{"compound": "amorphous InGaZnO4", "system": "O atom (bonded to 2 Ga and 1 Zn; 3.68 Å from the defect) at an O vacancy (charge +2; the missing O was bonded to 1 Ga and 2 Zn; nearest metals Zn at 1.9 Å, Ga at 2.1 Å, Zn at 2.6 Å, Zn at 2.8 Å and Zn at 3.3 Å)", "method": "HSE06 on r2SCAN geometries", "remark": "such values missed their lab check; a learned potential made the glass", "NQCC C_Q for ¹⁷O [MHz]": 3.52}